Zn7CdTe8 [Cm], point defect In(Zn) (site 6 of 7), substitution level 1/21
functional: optPBE-vdW
remark: doubtful: it includes the strain energy of another functional's geometry
energy of substitution: 1.02 eV